Calculated properties

reaction Ni(CH2CHCH2)(Cp)* → Ni(Cp)* + CH2CHCH2* on Ni(111) by RPBE//rev-vdW-DF2 (remark: this method puts whole depositions too far uphill) → reaction energy (each species adsorbed separately) -1.36 eV
AlHF<sub>2</sub>(ads) on RhAl(110) with Al/Rh termination by detailed balance with unit sticking on optB88-vdW//rev-vdW-DF2 (remark: the same calculation in rev-vdW-DF2 missed its lab check on binding energies) → log10 of the desorption rate constant in s⁻¹ (200 °C) -9.7, log10 of the desorption rate constant in s⁻¹ (300 °C) -5.1, log10 of the desorption rate constant in s⁻¹ (400 °C) -1.9
SiHCl<sub>3</sub> on hydroxylated anatase TiO<sub>2</sub>(001) with 4.7 terminal OH per nm², coverage 0.78 per nm², intact by HSE06-D3//r2SCAN+rVV10 (remark: not checked against measurements; distant slab atoms move, so it may depend on the cell's size; the real surface's reconstruction is left out) → adsorption energy (negative if bound) -0.92 eV
AlH(CH<sub>3</sub>CH(CH<sub>3</sub>)O)* decomposition to AlH* and CH<sub>3</sub>CH(CH<sub>3</sub>)O* on the aluminum-terminated (110) surface of Al<sub>3</sub>Ti by optB88-vdW//rev-vdW-DF2 (remark: the same calculation in rev-vdW-DF2 missed its lab check; the saddle has no imaginary mode on a rigid slab) → activation barrier from the adsorbed reactant 0.54 eV
the gas-phase reaction WBr → W + Br by a collision-limit estimate on r2SCAN-D4//PBE0-D3(BJ) (remark: not checked against measurements; a ground state's spin is unsure) → log10 of an upper bound on the high-pressure rate constant in s⁻¹ (200 °C) -24.1, log10 of an upper bound on the high-pressure rate constant in s⁻¹ (300 °C) -17.5, log10 of an upper bound on the high-pressure rate constant in s⁻¹ (400 °C) -12.7
amorphous MoO<sub>3</sub> with 4.1 OH/nm² (model of the native oxide on Mo), aniline adsorbed, 1.46 nm² cell, gas at 10 Pa by transition-state theory on rev-vdW-DF2//r2SCAN+rVV10 (remark: not checked against measurements; an electron probably moves on adsorption; one patch of a glass that a learned potential made; the adsorbed molecule is an ion) → log10 of the equilibrium fractional coverage by the intact molecule, ignoring reactions (250 °C) -5.0
3C-SiC (space group F-43m, no. 216), Pt<sub>C</sub> defect, charge +1, 1 unpaired electron by PBEsol (partly with r2SCAN force constants) + T-matrix (remark: not checked against measurements; the defect's scattering is probably a little low; a weak resonance can come from the cell's size; leaves out scattering by the defect's spin or reorientation; from a small supercell, whose images affect the defect strongly; rough, as it relaxed to another structure than r2SCAN's; that move may be an artifact of one k-point; rough, as its distortion may be an artifact of one k-point) → resonant phonon-scattering frequency 2.1 THz
the reaction Rh(EtCp)(cod)* + H* → Rh(cod)* + EtCpH* on Rh(211), EtCpH: 1-ethylcyclopentadiene, cod: 1,5-cyclooctadiene by optB88-vdW//rev-vdW-DF2 (remark: the same calculation in rev-vdW-DF2 missed its lab check; the barrier may be far too high, as the path may not begin at the reactant's lowest pose; only an estimate, as no saddle converged) → activation barrier from the separately adsorbed reactants 1.44 eV
2H-WSe2 (space group P63/mmc), Sb on W's site, with the pure elements as reservoirs by hybrid DFT (HSE06) (remark: a hybrid suits this metal reservoir poorly; not checked against measurements) → formation energy with Fermi level in mid gap 4.62 eV, most stable charge with Fermi level in mid gap -1 e, formation energy with Fermi level at valence band top (charge 0) 4.84 eV, formation energy with Fermi level at valence band top (charge -1) 5.38 eV, formation energy with Fermi level at valence band top (charge -2) 6.81 eV
amorphous SiO<sub>2</sub> with a methylated surface, used as a model of SiOCH, having 2.8 Si-CH<sub>3</sub> and 1.4 OH per square nanometer, reaction O-H* + SiMe3(NEt2) → O-SiMe3* + HNEt2 (SiMe3(NEt2) = (diethylamino)trimethylsilane), 1.45 nm² cell by optB88-vdW//r2SCAN+rVV10 (remark: not checked against measurements; one patch of a glass that a learned potential made; the slab may have a lower form) → reaction energy (from the separated reactants to the adsorbed products) -1.72 eV, reaction energy (from the separated reactants to the separated products) -1.09 eV, desorption energy of the gaseous product 0.63 eV
pristine Ru(0001), tetrakis(dimethylamido)hafnium adsorbed on a full inhibitor layer of trimethylamine (bound by NMe3 → C3H8N* + ½ H2; 3.2 per nm²), 1.57 nm² cell, gas at 10 Pa by transition-state theory on r2SCAN+rVV10 (remark: not checked against measurements; with estimated vibrations) → log10 of the equilibrium fractional coverage by the intact molecule, ignoring reactions (250 °C) -8.2
CoSi2 (space group Fm-3m), free-standing 1.74 nm thick (111) film, 17 atomic layers, both faces Si-terminated and cut 1.53 Å above the next Si layer by DFT (r2SCAN) → relaxed interlayer spacing (layers 1 and 2 from the top) 1.428 Å, relaxed interlayer spacing (layers 2 and 3 from the top) 0.856 Å, relaxed interlayer spacing (layers 3 and 4 from the top) 0.840 Å